Simulation summary

At the HISS level, Y2ScZn6Al6 (space group Fmmm) shows a volume of 18 Å³/atom.